Simulation summary

At the DD-PBE0 on HSE06 geometries level, B on C's site next to B on C's site in 4H-SiC (space group P63mc) (4H polytype, charge +1, spin 1/2, on the quasi-cubic site of C and the quasi-cubic site of C, about C1 symmetry, nucleus: C with 4 Si at 1.84 to 1.91 Å, 3.12 Å from the atom with the most spin) (remark: probably depends on the cell's size) shows a ¹³C Fermi contact term a of 3.92 MHz, a ¹³C anisotropic hyperfine parameter b (A∥ = a + 2b) of 5.34 MHz and a N↑ − N↓ in the atom's Voronoi cell of 0.044 electrons.